Computed values

## amorphous Si2N2O with 1.7 NH2, 3.4 OH and 3.4 NH per nm², reaction O-H* + PH3 → O-PH2* + H2, 1.18 nm² cell, gas at 10 Pa
transition-state theory on rev-vdW-DF2//r2SCAN+rVV10 results
remark: this method missed its lab check on sticking probabilities; its edge-sharing tetrahedra may be unusually reactive; one patch of a glass that a learned potential made; the slab has a lower form; with estimated vibrations
log10 of the rate constant from the adsorbed state in s⁻¹ at 250 °C: -13.0

## bare Cu(111), reaction [C4H8S]H* + RuO4 → [C4H8S]ORuO2(OH)* at a full inhibitor layer of butanethiol (bound by BuSH → C4H9S* + ½ H2; 6.1 per nm²), 1.48 nm² cell, gas at 10 Pa
transition-state theory on optB88-vdW//r2SCAN+rVV10 results
remark: not checked against measurements; an unconfirmed saddle; the adsorbed precursor is ionized, so this holds only at about one per cell; with estimated vibrations
log10 of the rate constant from the adsorbed state in s⁻¹ at 250 °C: 0.2

## amorphous HfO2 with 6.7×10¹⁴ OH/cm², reaction [C4H9S]* + Hf(OtBu)4 → OtBu* + [C4H9S]Hf(OtBu)3 (Hf(OtBu)4 = tetrakis(tert-butoxo)hafnium) at a full inhibitor layer of butanethiol (bound by BuSH + OH* → C4H9S* + H2O; 3.3 per nm²), lateral cell area 1.19 nm², under 10 Pa of gas
transition-state theory on optB88-vdW//r2SCAN+rVV10 results
remark: not checked against measurements; crowded by its periodic images; from a constrained structure, not a true saddle; one patch of a glass that a learned potential made; with estimated vibrations
log10 of the rate constant from the adsorbed state in s⁻¹ at 250 °C: -9.3

## amorphous TiO2 with 4.1×10¹⁴ OH/cm², reaction O-[C4H12NSi]* + HfCl4 → O-HfCl3* + [C4H12NSi]Cl* at a full inhibitor layer of bis(dimethylamino)dimethylsilane (bound by SiMe2(NMe2)2 + H* → SiC4H12N* + C2H7N; 2.0 per nm²), lateral cell area 1.46 nm², under 10 Pa of gas
transition-state theory on HSE06-D3(BJ)//r2SCAN+rVV10 results
remark: not checked against measurements; one patch of a glass that a learned potential made; with estimated vibrations
log10 of the rate constant from the adsorbed state in s⁻¹ at 250 °C: 2.5

## SiOCH, modeled as methylated amorphous SiO2 with 2.8 Si-CH3 and 1.4 OH per nm², reaction O-H* + RuCpEt(CO)2 → O-Ru(C5H5)(CO)2* + C2H6 (RuCpEt(CO)2 = dicarbonyl(cyclopentadienyl)(ethyl)ruthenium), lateral cell area 1.45 nm², under 10 Pa of gas
transition-state theory on HSE06-D3(BJ)//r2SCAN+rVV10 results
remark: r2SCAN+rVV10 missed its lab check on sticking probabilities; a lower path may exist; one patch of a glass that a learned potential made; the slab may have a lower form; with estimated vibrations
log10 of the rate constant from the adsorbed state in s⁻¹ at 250 °C: -1.9

## β-Si3N4(0001) surface terminated with 6.0 Si-H and 6.0 NH groups per nm², reaction Si-H* + HfCl4 → Si-HfCl3* + HCl, lateral cell area 1.50 nm², under 10 Pa of gas
transition-state theory on rev-vdW-DF2//r2SCAN+rVV10 results
remark: this method missed its lab check on sticking probabilities; with estimated vibrations
log10 of the rate constant from the adsorbed state in s⁻¹ at 250 °C: -9.8

## Si0.5Ge0.5(100)(2×1) at 1 ML H coverage (one H on each dimer atom), reaction Ge-H* + PH3 → Ge-PH2* + H2, lateral cell area 1.22 nm², under 10 Pa of gas
transition-state theory on optB88-vdW//r2SCAN+rVV10 results
remark: r2SCAN+rVV10 missed its lab check on sticking probabilities; one random arrangement of the alloy; with estimated vibrations
log10 of the rate constant from the adsorbed state in s⁻¹ at 250 °C: -6.9

## bare W(110) surface, reaction [C2H5O]* + Ru(tmm)(CO)3 → [C2H5O]Ru(tmm)(CO)2* + CO (Ru(tmm)(CO)3 = tricarbonyl(trimethylenemethane)ruthenium) at a full inhibitor layer of ethanol (bound by EtOH → C2H5O* + ½ H2; 6.7 per nm²), less one molecule per cell,, lateral cell area 1.48 nm², under 10 Pa of gas
transition-state theory on optB88-vdW//r2SCAN+rVV10 results
remark: not checked against measurements; from a constrained structure, not a true saddle; the reference layer relaxed to a lower form; with estimated vibrations
log10 of the rate constant from the adsorbed state in s⁻¹ at 250 °C: -29.5

## bare Mo(110), reaction SiMe3(NMe2) → SiC4H12N* + CH3* (SiMe3(NMe2) = (dimethylamino)trimethylsilane), 1.12 nm² cell, gas at 10 Pa
transition-state theory on rev-vdW-DF2//r2SCAN+rVV10 results
remark: this method missed its lab check on sticking probabilities; with estimated vibrations
log10 of the rate constant from the adsorbed state in s⁻¹ at 250 °C: 6.6

## amorphous Ta2O5 with 4.7×10¹⁴ OH/cm², reaction MoCl5 → MoCl4* + Cl* at a full inhibitor layer of acetic acid (bound by AcOH + OH* → C2H3O2* + H2O; 3.9 per nm²), lateral cell area 1.27 nm², under 10 Pa of gas
transition-state theory on HSE06-D3(BJ)//r2SCAN+rVV10 results
remark: not checked against measurements; a lower path may exist; from a constrained structure, not a true saddle; one patch of a glass that a learned potential made; the reference layer relaxed to a lower form; the slab has a lower form; the top may be a constrained point on the way into the layer; with estimated vibrations
log10 of the rate constant from the adsorbed state in s⁻¹ at 400 °C: 2.3

## clean TiN (100) facet, reaction EtSH → SEt* + H* (by S-H scission, with the H going to the surface's N; EtSH = ethanethiol), lateral cell area 1.16 nm², under 10 Pa of gas
transition-state theory on optB88-vdW//r2SCAN+rVV10 results
remark: r2SCAN+rVV10 missed its lab check on sticking probabilities; with estimated vibrations
log10 of the rate constant from the adsorbed state in s⁻¹ at 250 °C: 10.8

## hydroxylated monoclinic ZrO2(-111), with 4.5 bridging OH per nm², reaction [C2H5O]* + Ru(EtCp)2 → EtCp* + [C2H5O]Ru(EtCp) (Ru(EtCp)2 = bis(ethylcyclopentadienyl)ruthenium) at a full inhibitor layer of ethanol (bound by EtOH + OH* → C2H5O* + H2O; 4.5 per nm²), less one molecule per cell,, 1.33 nm² cell, gas at 10 Pa
transition-state theory on HSE06-D3(BJ)//r2SCAN+rVV10 results
remark: not checked against measurements; a higher saddle may lie on the way; from a constrained structure, not a true saddle; the constraint may raise the top; with estimated vibrations
log10 of the rate constant from the adsorbed state in s⁻¹ at 250 °C: -26.6